Simulation summary

Mg solute at the fcc Ir Σ5 (001) twist boundary, GB solute coverage = 1.35 atoms nm⁻²
functional: DFT (PBEsol)
remark: the same calculation in r2SCAN missed its lab check
segregation energy from its most stable site in bulk Ir (negative if bound) (most stable site): -0.55 eV